Computed values

Calculations on Mo2SSe3 in Imm2 (+2% biaxial strain in the (010) plane, other dimensions held) with r2SCAN+D3(BJ) yield a hole mass (harmonic mean over directions) of 0.785 m_e. Calculations on NbTaGe2 in Pmm2 with DFT-PBE yield a density of states within about 0.2 eV of the Fermi level of 0.375 states/eV per atom and a mean Fermi velocity of 6.308 10⁵ m/s. With SevenNet-0 (machine-learned potential), we obtain for NiAg in R-3m, #166 a formation energy of 0.27 eV per atom. Calculations on SnGe2O6 in C222, #21 with DFT (LDA) yield a formation energy of -1.65 eV per atom. Calculations on In2GaP2Sb in Imm2 with PET-OMat-S (machine-learned potential) yield a shear modulus (Hill average) of 30.75 GPa, a Young's modulus (Hill average) of 77.38 GPa, a Poisson's ratio (Hill average) of 0.258, a Vickers hardness (empirical estimate) of 4.644 GPa, a longitudinal speed of sound in a polycrystal of 4.397 km/s and a transverse speed of sound in a polycrystal of 2.511 km/s. Calculations on MgCd2ZnS4 in Cm (on the lattice of MgCd2ZnSe4) with DFT (r2SCAN) yield a mean electron effective mass of 0.18 electron masses. Calculations on Sn2GeSi in Pm, #6 (ε_[001] = -1%, uniaxial) with DFT (LDA) yield an energy relative to the unstrained cell of 0.908 meV/atom and a uniaxial stress, positive in tension of -1.043 GPa. Calculations on Ni9Pt2Pd in P4/mmm, #123 with revTPSS yield a density of states within about 0.4 eV of the Fermi level of 1.400 states/eV per atom, a spin polarisation near the Fermi level of -63.10 % and a largest spin moment on one atom of 0.753 μB. Calculations on cubic BaBiO3 in Fm-3m, #225 with DFT-PBE yield a formation energy of -1.75 eV per atom. Calculations on Be3MgO4 in I-42m with MACE-MPA-0 (machine-learned potential) yield a volume of 8.2 Å³ per atom. Calculations on Cd2Zn2TeSe3 in Fmm2, #42 with DFT (LDA) (remark: without LO-TO splitting) yield a highest zone-center phonon frequency of 217 cm⁻¹. With DFT-PBEsol, we obtain for cubic ZrO2 (remark: without LO-TO splitting) a highest zone-center phonon frequency of 566 cm⁻¹. Measurements on ZrO2 (monoclinic, P21/c) find a highest zone-centre phonon of 757 cm⁻¹ (highest Raman-active mode, Raman spectroscopy). Calculations on Hf3TiAl2C2 in P-3m1, #164 (+0.75% (0001) biaxial strain) with PET-OMAD-S (machine-learned potential) yield a volume of 15.8 Å³ per atom. Calculations on BaCaF4 in R-3m, #166 (+1.5% (11-20) biaxial strain) with DFT-PBEsol (remark: doubtful) yield a hole mass (harmonic mean over directions) of 3.486 m_e. With DFT (LDA), we obtain for In2Ga5As7 in R3m, #160 (+1% (0001) biaxial strain) an energy relative to the unstrained cell of 2.145 meV/atom and a mean in-plane stress, positive in tension of 1.409 GPa. With DFT-PBEsol, we obtain for MgCu5S3Se3 in P3m1, #156 a density of states within about 0.4 eV of the Fermi level of 0.678 states/eV per atom.